Simulation summary

At the r2SCAN meta-GGA level, CaLaMg10 [Pmmm] shows an electronic density of states at the Fermi level N(E_F) of 0.53 per eV per atom. According to r2SCAN meta-GGA, hexagonal Ni₁₂Yb₂As₇ [P6̄, no. 174] has an elastic stiffness constant C11 of 231 GPa, an elastic stiffness constant C12 of 126 GPa, an elastic stiffness constant C13 of 111 GPa, an elastic stiffness constant C33 of 210 GPa and an elastic stiffness constant C44 of 36.8 GPa. According to r2SCAN+rVV10, monoclinic VPu₂Tl₃Se₆ [C2/m, no. 12] has a spin polarization P of the electric current of 100 %. According to r2SCAN meta-GGA, rhombohedral Cs₂ZrI₆O₁₈ [R3̄, no. 148] has a CBM effective mass of 3.00 m0. According to r2SCAN meta-GGA, monoclinic RbH₂PO₃S [Cm, no. 8] has an average volume per atom of 15.4 A^3/atom. According to r2SCAN meta-GGA, orthorhombic Mo₆W₅Ta [Immm, no. 71] has a calculated band gap of 0.00 eV. At the r2SCAN + SOC level, triclinic C₁₈H₁₉NO₂ [P1̄, no. 2] shows a SOC-induced valence-band spin splitting of 0.00 meV, a coefficient α of the SOC-induced valence-band spin splitting of 0.00 eV Å, a spin-splitting energy ΔE (CB) of 0.00 meV and a CB spin-splitting coefficient α of 0.00 eV Å. At the r2SCAN+rVV10 level, monoclinic CsI₄ [P2₁/c, no. 14] shows an electron DOS effective mass of 9.7 m0, a conduction band effective density of states N_c at 300 K of 7.6e+20 cm⁻³, a splitting between the lowest and second-lowest conduction bands of 0.00 eV, a hole effective mass of 2.9 m0, a hole density-of-states effective mass of 4.3 m0 and a valence-band effective DOS at 300 K of 2.2e+20 cm⁻³. At the r2SCAN+U level, rhombohedral PuAc₃Cs₃O₈ [R3̄m, no. 166] shows a main component V_zz of the EFG tensor at Cs of -17.0 ×10²¹ V/m², an asymmetry parameter of the electric field gradient at Cs of 0.02, a magnitude of C_Q(Cs) of 1.41 MHz, a highest-frequency Cs NQR line of 0.302 MHz, a main component V_zz of the EFG tensor at Ac of 58.6 ×10²¹ V/m² and an asymmetry parameter of the electric field gradient at Ac of 0.32. According to r2SCAN meta-GGA, RbSb2(PO4)(SO4)2 [P-1] has an elastic stiffness constant C24 of -3.0 GPa, an elastic stiffness constant C25 of 2.5 GPa, an elastic stiffness constant C26 of 4.8 GPa, an elastic stiffness constant C34 of -3.5 GPa, an elastic stiffness constant C35 of -4.8 GPa and an elastic stiffness constant C36 of -0.6 GPa. According to r2SCAN meta-GGA, tetragonal GaZn₂Pd₄Ti [P4/mmm, no. 123] has an interband imaginary permittivity ε″ at 3 eV of 15 and an interband imaginary permittivity ε″ at 5 eV of 8.0. At the r2SCAN meta-GGA level, monoclinic TaZr₃Mg₂N₆ [C2/m, no. 12] shows a ħω_p (intraband, unscreened) of 5.10 eV, a minimum Drude plasma frequency over polarization directions of 4.61 eV, a lowest plasmon energy of 2.40 eV, a photon-energy span of the clear window above the plasmon of 0.00 eV, a localised surface plasmon Q factor (−ε_1/ε_2) for 633 nm light of 1.0 and a solar energy absorption of an opaque layer of 45 %.